Calculated properties

crystal & space group & method & remark & energy of mixing from CdZnSnO4 and GeZnSnO4 in the Imma structure [meV/atom] \\
\hline
CdGeZn2Sn2O8 & C2/m & DFT-PBE & doubtful: it includes the strain energy of another functional's geometry & -8.978 \\